Computed values

formula	space group	case	method	remark	result
In2Al8As5Sb5	P1	Sn_In (next to 3 As and 1 Sb), substituted fraction x = 1/4	DFT-r2SCAN	-	a-axis length 4.271 Å; b-axis length 7.371 Å; lattice parameter c 17.49 Å; relative change in volume per atom 0.488 %
Mg2Sc2Ag3	R-3m	W_Sc, substituted fraction x = 1/8	DFT-r2SCAN	-	a-axis length 4.794 Å; lattice parameter c 21.34 Å; ⟨d_NN⟩ (dopant site, 10-fold coordination) 2.922 Å; relative change in volume per atom -1.418 %
BaNiZnAs2	I-4m2	-	DFT-PBEsol	-	a-axis length 4.084 Å; lattice parameter c 12.17 Å; density ρ 6.726 g cm⁻³; average nearest-neighbor distance 2.625 Å; minimum nearest-neighbour distance 2.443 Å
LiCN4H2O	-	B_C in a sheet, substituted fraction x = 1/4	DFT-HSE06	-	a-axis length 3.504 Å; b-axis length 7.343 Å; distance between the outermost atomic planes 6.879 Å; ⟨d_NN⟩ (dopant site, 3-fold coordination) 1.482 Å; relative variation of the area per atom 0.714 %
NiAs-type TiSe	P6_3/mmc	Cu_Ti, substituted fraction x = 1/18	DFT-r2SCAN	-	a-axis length 3.495 Å; lattice parameter c 6.581 Å; ⟨d_NN⟩ (dopant site, 6-fold coordination) 2.581 Å; relative change in volume per atom 1.441 %
RbBeCl3	Cmc2_1	-	DFT-r2SCAN	-	a-axis length 6.918 Å; b-axis length 13.51 Å; lattice parameter c 5.761 Å
pseudobrookite MgTi2O5	-	Ca_Ti, substituted fraction x = 1/12	DFT-r2SCAN	-	a-axis length 3.762 Å; b-axis length 9.811 Å; lattice parameter c 10.13 Å; ⟨d_NN⟩ (dopant site, 6-fold coordination) 2.266 Å; relative change in volume per atom 2.924 %
Hf2SnGeO8	Pm	Ga_Sn, substituted fraction x = 1/4	DFT-r2SCAN	-	a-axis length 4.694 Å; b-axis length 3.130 Å; lattice parameter c 9.417 Å; ⟨d_NN⟩ (dopant site, 6-fold coordination) 1.999 Å; relative change in volume per atom -0.831 %
MgGa2HfO6	R3	Zn_Mg, substituted fraction x = 1/4	DFT-r2SCAN	-	a-axis length 5.135 Å; lattice parameter c 13.78 Å; ⟨d_NN⟩ (dopant site, 6-fold coordination) 2.131 Å; relative change in volume per atom 0.191 %
Sr6Zn5Al	Cmmm	Ba_Sr (8-fold site), dopant: Ba, 8.33%	DFT-PBEsol	-	a-axis length 5.431 Å; b-axis length 16.29 Å; lattice parameter c 7.755 Å; ⟨d_NN⟩ (dopant site, 8-fold coordination) 3.387 Å; relative change in volume per atom 1.056 %
GeSiCSn	Pmc2_1	Bi_Sn, substituted fraction x = 1/8	DFT-r2SCAN	-	a-axis length 3.776 Å; b-axis length 6.542 Å; lattice parameter c 5.966 Å; ⟨d_NN⟩ (dopant site, 2-fold coordination) 2.445 Å; relative change in volume per atom 1.607 %
TaMoIr2Co4	Amm2	Cr_Mo, substituted fraction x = 1/4	DFT-r2SCAN	doubtful	a-axis length 4.217 Å; b-axis length 5.334 Å; lattice parameter c 9.115 Å; ⟨d_NN⟩ (dopant site, 12-fold coordination) 2.624 Å; relative change in volume per atom -0.339 %